Sr2ZnO2I2 (I4/mmm); HISS+SOC; calculated direct band gap 4.260 eV; harmonic average of the effective mass of holes over crystal directions 0.682 m₀
half-Heusler GdPdBi, (110) surface, 11.8 Å thick; PBEsol; nearest-neighbor distance averaged over all atoms 2.810 Å; film thickness (nucleus to nucleus) 9.731 Å; minimum atomic pair distance r_min 2.699 Å
gurimite (barium orthovanadate), vanadium-site hafnium (Hf_V), 1/4 substitution; LDA; net magnetic moment of the simulation cell (spin only) 1 μB; max. atomic spin moment ms 0.358 μB
LaScNi2Ga2 (P-3m1), (10-10) surface, 14.7 Å thick; PBEsol (remark: doubtful: the cells may differ in a second way, such as a distortion that only some of them made, so their differences needn't come from the stated change); surface energy 1.6 J/m2
Ga2AlP3 (C2), (100) surface, 17.3 Å film; HSE06@PBE; ionization potential (IP) 5.9 eV
Cs2KNiF6 (Fm-3m), cesium-site strontium (Sr_Cs), 1/8 substitution; r2SCAN; a 8.908 Å; ΔV/V (per-atom volumes) -0.268 %
Mn5Co (Cmmm), (100) surface, 3.5 Å thick; HSE03; calculated energy band gap 0.0 eV
VW2CN2 (P-6m2), (11-20) surface, 5.7 Å thick; HSE06; DOS within ~0.2 eV of EF 0.352 states/eV per atom
CoNi2Zn (I4/mmm); r2SCAN; DOS within ~0.2 eV of EF 0.847 states/eV per atom; mean Fermi velocity ⟨vF⟩ 2.831 10⁵ m/s; spin polarization near EF -68.38 %; max. atomic spin moment ms 1.985 μB
SrGeF (R-3m), (11-20) surface, 4.1 Å thick; PBEsol; calculated energy band gap 0.7 eV
delafossite LaCuO2 (R-3m), lanthanum-site cadmium (Cd_La), 1/8 substitution; LDA; calculated max. energy gap near EF 2.184 eV; calculated energy gap between occupied and unoccupied states 0.000 eV
MgMoO4 (magnesium molybdate) (C2/c), oxygen-site fluorine (F_O) (2-fold site), 1/24 substitution; rVV10; net magnetic moment of the simulation cell (spin only) 1 μB; max. atomic spin moment ms 0.476 μB
CdZnTe2 (P-4m2), neutral O interstitial, 32-atom cell, from the pure elements; PBEsol (remark: doubtful: it includes the strain energy of another functional's geometry); ΔEf -0.4 eV
Pb2Zr3O8 (C2/m); r2SCAN; electron effective mass 1.42 m₀
LuSeO3Cl (Pnma); MACE-MPA-0 (machine-learned potential); volume per atom 18 Å^3/atom
Ti3Co (Imm2), (100) surface, 7.1 Å thick; PBEsol; nearest-neighbor distance averaged over all atoms 2.363 Å; film thickness (nucleus to nucleus) 5.643 Å; minimum atomic pair distance r_min 2.266 Å
IrB2 (iridium diboride) (Pmmn), (100) surface, 4.7 Å thick; HSE06 (remark: doubtful: it includes the strain energy of another functional's geometry); surface energy 2.2 J/m2
CdHgZnS3 (P3m1), neutral interstitial fluorine (F_i), 24-atom cell, μi = μi(pure element); r2SCAN; ΔEf -1.4 eV
Sr2Pd3InGe4 (C222), germanium-site silicon (Si_Ge) (site 2 of 3), 1/12 substitution; r2SCAN; a 6.168 Å; unit cell dimension b 6.195 Å; cell length c 10.77 Å; mean distance between the dopant and its 4 nearest neighbours 2.455 Å; ΔV/V (per-atom volumes) -0.550 %
wolframite-type indium vanadate, vanadium-site hafnium (Hf_V), 1/4 substitution; HSE06; calculated max. energy gap near EF 1.870 eV; calculated energy gap between occupied and unoccupied states 1.870 eV; net magnetic moment of the simulation cell (spin only) 1 μB; max. atomic spin moment ms 0.480 μB
TeSe5 (C2), (100) surface, 5.3 Å thick; rev-vdW-DF2 (remark: doubtful: it includes the strain energy of another functional's geometry); surface energy 0.4 J/m2
Hf2Zr2VS10 (P3m1), sulfur-site chlorine (Cl_S) (site 2 of 10), 1/30 substitution; r²SCAN+D3(BJ) (remark: doubtful: the moment doesn't fit the electron count, so bands are partly filled on this k-mesh); net magnetic moment of the simulation cell (spin only) 2.792 μB; max. atomic spin moment ms 1.310 μB
Ba2ZrCrO6 (I4/mmm), neutral chromium self-interstitial (Cr_i), 30 atoms/cell; r2SCAN; DOS within ~0.4 eV of EF 0.241 states/eV per atom; spin polarization near EF 100 %; net magnetic moment of the simulation cell (spin only) 12 μB
CoNi2Cu5 (Pm); HISS (remark: doubtful: the cells may be in different spin or electronic states, so their differences needn't come from the stated change); DOS within ~0.4 eV of EF 0.226 states/eV per atom; spin polarization near EF -11.98 %; max. atomic spin moment ms 2.241 μB